Calculated properties

[r²SCAN+U] FeKNaO3 (space group C2/c, #15): maximum spin moment within an atomic sphere = 3.10 Bohr magnetons
[r2SCAN meta-GGA] AlNb5Ta2 (space group I4/mmm, #139): plasma energy ħω_p = 4.59 eV, Fermi velocity vF (rms) = 3.47 ×10⁵ m/s, ρ·λ = 8.56 ×10⁻¹⁶ Ω m², lowest plasma frequency ωp = 3.81 eV, max. plasma freq. = 4.94 eV, ρλ along the most favorable axis = 7.53 ×10⁻¹⁶ Ω m²